Computed values

## Br6MnTc (P-31m)
r2SCAN+U+rVV10 results
field gradient Vzz (Mn): -0.52 ×10²¹ V/m²
field gradient's asymmetry (Mn): 0.04
quadrupole coupling size (Mn): 4.17 MHz
highest NQR line (Mn): 1.25 MHz
field gradient Vzz (Tc): 0.59 ×10²¹ V/m²
field gradient's asymmetry (Tc): 0.05

## CsI3InNa (P21/m)
r2SCAN+rVV10 results
field gradient Vzz (Cs): -3.30 ×10²¹ V/m²
field gradient's asymmetry (Cs): 0.55
quadrupole coupling size (Cs): 0.273 MHz
highest NQR line (Cs): 0.057 MHz
field gradient Vzz (Na): -0.24 ×10²¹ V/m²
field gradient's asymmetry (Na): 0.68

## CaCoO6Sr3 (R-3c)
r2SCAN+U results
field gradient Vzz (O): 10.4 ×10²¹ V/m²
field gradient's asymmetry (O): 0.11
quadrupole coupling size (O): 6.43 MHz
highest NQR line (O): 1.92 MHz

## SmRh3B (Pm-3m)
r2SCAN results
field gradient Vzz (Sm): 0.00 ×10²¹ V/m²
field gradient Vzz (Rh): -4.24 ×10²¹ V/m²
field gradient's asymmetry (Rh): 0.00
field gradient Vzz (B): 0.00 ×10²¹ V/m²

## BaGaMg2Zn (I4mm)
r2SCAN results
field gradient Vzz (Ba): 9.28 ×10²¹ V/m²
field gradient's asymmetry (Ba): 0.00
quadrupole coupling size (Ba): 53.0 MHz
highest NQR line (Ba): 26.5 MHz
field gradient Vzz (Mg): -0.77 ×10²¹ V/m²
field gradient's asymmetry (Mg): 0.25

## Nb2Mn (I4/mmm)
r2SCAN results
field gradient Vzz (Nb): 1.69 ×10²¹ V/m²
field gradient's asymmetry (Nb): 0.00
quadrupole coupling size (Nb): 13.0 MHz
highest NQR line (Nb): 2.17 MHz
field gradient Vzz (Mn): -0.96 ×10²¹ V/m²
field gradient's asymmetry (Mn): 0.00

## Mn4Se8Zn (F-43m)
r2SCAN results
field gradient Vzz (Zn): 0.00 ×10²¹ V/m²
field gradient Vzz (Mn): -0.16 ×10²¹ V/m²
field gradient's asymmetry (Mn): 0.00
quadrupole coupling size (Mn): 1.25 MHz
highest NQR line (Mn): 0.375 MHz

## GeRh2Sc (Cmcm)
r2SCAN results
field gradient Vzz (Sc): -2.15 ×10²¹ V/m²
field gradient's asymmetry (Sc): 0.46
quadrupole coupling size (Sc): 11.4 MHz
highest NQR line (Sc): 2.39 MHz
field gradient Vzz (Rh): 5.11 ×10²¹ V/m²
field gradient's asymmetry (Rh): 0.22

## Fe4V (P42/m)
r2SCAN results
field gradient Vzz (V): 0.34 ×10²¹ V/m²
field gradient's asymmetry (V): 0.80
quadrupole coupling size (V): 0.428 MHz
highest NQR line (V): 0.085 MHz

## CoGa3Ge2La3 (P-62m)
r2SCAN results
field gradient Vzz (Ge): -14.6 ×10²¹ V/m²
field gradient's asymmetry (Ge): 0.00
quadrupole coupling size (Ge): 69.1 MHz
highest NQR line (Ge): 11.5 MHz

## AlPSe (C2/m)
r2SCAN+rVV10 results
field gradient Vzz (Se): 1.02 ×10²¹ V/m²
field gradient's asymmetry (Se): 0.09

## Cs2PaI5F (I4mm)
r2SCAN+rVV10 results
field gradient Vzz (Cs): 2.14 ×10²¹ V/m²
field gradient's asymmetry (Cs): 0.18
quadrupole coupling size (Cs): 0.177 MHz
highest NQR line (Cs): 0.038 MHz
field gradient Vzz (F): 0.32 ×10²¹ V/m²
field gradient's asymmetry (F): 0.00

## La2Co3 (Immm)
r2SCAN results
field gradient Vzz (La): -12.2 ×10²¹ V/m²
field gradient's asymmetry (La): 0.89
quadrupole coupling size (La): 60.8 MHz
highest NQR line (La): 11.9 MHz

## Al3Ge2PtY3 (P-62m)
r2SCAN results
field gradient Vzz (Ge): -10.7 ×10²¹ V/m²
field gradient's asymmetry (Ge): 0.00
quadrupole coupling size (Ge): 50.9 MHz
highest NQR line (Ge): 8.48 MHz

## RuTa2W2 (I4/mmm)
r2SCAN results
field gradient Vzz (Ta): 1.33 ×10²¹ V/m²
field gradient's asymmetry (Ta): 0.00
quadrupole coupling size (Ta): 102 MHz
highest NQR line (Ta): 21.8 MHz
field gradient Vzz (W): 3.93 ×10²¹ V/m²
field gradient's asymmetry (W): 0.00

## Li3Mn2NpSe6 (C2/m)
r2SCAN results
field gradient Vzz (Mn): -0.17 ×10²¹ V/m²
field gradient's asymmetry (Mn): 0.33
quadrupole coupling size (Mn): 1.32 MHz
highest NQR line (Mn): 0.387 MHz